First-principles data

CuInTeS (No. 24) | r²SCAN+rVV10 (remark: may be too low, without LO-TO splitting) | ω<sub>max</sub> 293 cm^-1
ordered GeTe<sub>0.5</sub>Se<sub>0.5</sub> (No. 26) | r²SCAN+rVV10 | ω<sub>max</sub> 205 cm^-1 | mean vibrational frequency 110 cm^-1 | Debye temp. (from avg. phonon frequency) 211 K | largest phonon DOS gap 0 cm^-1 | E<sub>ZPE</sub> 20.5 meV atom⁻¹ | specific heat capacity at constant volume c<sub>V</sub> (T = 298 K) 0.276 J/(g K)
SrAu<sub>2</sub>Al<sub>2</sub> (No. 129) | DFT-r2SCAN | ω<sub>max</sub> 282 cm^-1 | mean vibrational frequency 147 cm^-1 | Debye temp. (from avg. phonon frequency) 281 K | largest phonon DOS gap 95 cm^-1 | E<sub>ZPE</sub> 27.3 meV atom⁻¹ | specific heat capacity at constant volume c<sub>V</sub> (T = 298 K) 0.221 J/(g K)
Cs<sub>2</sub>Nb<sub>3</sub>O<sub>5</sub>Cl<sub>7</sub> (No. 15) | r²SCAN+rVV10 | ω<sub>max</sub> 947 cm^-1 | mean vibrational frequency 241 cm^-1 | Debye temp. (from avg. phonon frequency) 463 K | largest phonon DOS gap 77 cm^-1 | E<sub>ZPE</sub> 44.9 meV atom⁻¹ | specific heat capacity at constant volume c<sub>V</sub> (T = 298 K) 0.420 J/(g K)
VO<sub>2</sub>(A) (No. 130) | r²SCAN+U | ω<sub>max</sub> 931 cm^-1 | mean vibrational frequency 408 cm^-1 | Debye temp. (from avg. phonon frequency) 782 K | largest phonon DOS gap 73 cm^-1 | E<sub>ZPE</sub> 75.8 meV atom⁻¹ | specific heat capacity at constant volume c<sub>V</sub> (T = 298 K) 0.652 J/(g K); vs measured: VO2.00 (alloy): Debye temperature 700 K (powder, calorimetric, from heat capacity at 150 K, semiconducting phase)
ordered PbZr<sub>0.5</sub>Ti<sub>0.5</sub>O<sub>3</sub> (No. 99) | DFT-r2SCAN | ω<sub>max</sub> 857 cm^-1 | highest zone-center longitudinal optical phonon frequency 809 cm^-1 | mean vibrational frequency 293 cm^-1 | Debye temp. (from avg. phonon frequency) 561 K | largest phonon DOS gap 22 cm^-1 | E<sub>ZPE</sub> 54.4 meV atom⁻¹
SrTm<sub>2</sub>O<sub>4</sub> (No. 62) | DFT-r2SCAN | ω<sub>max</sub> 631 cm^-1 | highest zone-center longitudinal optical phonon frequency 631 cm^-1 | mean vibrational frequency 286 cm^-1 | Debye temp. (from avg. phonon frequency) 549 K | largest phonon DOS gap 27 cm^-1 | E<sub>ZPE</sub> 53.2 meV atom⁻¹
La2Ta3O8S2 (Pnnm) | DFT-r2SCAN | ω<sub>max</sub> 932 cm^-1 | mean vibrational frequency 319 cm^-1 | Debye temp. (from avg. phonon frequency) 612 K | largest phonon DOS gap 38 cm^-1 | E<sub>ZPE</sub> 59.3 meV atom⁻¹ | specific heat capacity at constant volume c<sub>V</sub> (T = 298 K) 0.296 J/(g K)
Pd7Se4 (P21212) | DFT-r2SCAN | ω<sub>max</sub> 260 cm^-1 | mean vibrational frequency 140 cm^-1 | Debye temp. (from avg. phonon frequency) 270 K | largest phonon DOS gap 0 cm^-1 | E<sub>ZPE</sub> 26.1 meV atom⁻¹ | specific heat capacity at constant volume c<sub>V</sub> (T = 298 K) 0.247 J/(g K)
tetragonal MoO<sub>2</sub> | r²SCAN+U (remark: may be too low, without LO-TO splitting) | ω<sub>max</sub> 617 cm^-1
BaCaO2 (Pnma) | DFT-r2SCAN | ω<sub>max</sub> 507 cm^-1 | highest zone-center longitudinal optical phonon frequency 507 cm^-1 | mean vibrational frequency 236 cm^-1 | Debye temp. (from avg. phonon frequency) 453 K | largest phonon DOS gap 0 cm^-1 | E<sub>ZPE</sub> 43.9 meV atom⁻¹
orthorhombic cordierite Mg<sub>2</sub>Al<sub>4</sub>Si<sub>5</sub>O<sub>18</sub> | DFT-r2SCAN | ω<sub>max</sub> 1240 cm^-1 | highest zone-center longitudinal optical phonon frequency 1240 cm^-1 | mean vibrational frequency 518 cm^-1 | Debye temp. (from avg. phonon frequency) 994 K | largest phonon DOS gap 69 cm^-1 | E<sub>ZPE</sub> 96.4 meV atom⁻¹